Simulation summary

crystal	symmetry	method	remark	maximum zone-center phonon frequency (no LO-TO splitting) [cm^-1]
Sr<sub>2</sub>BiNbO<sub>6</sub>	R-3, no. 148	PBEsol	without LO-TO splitting	731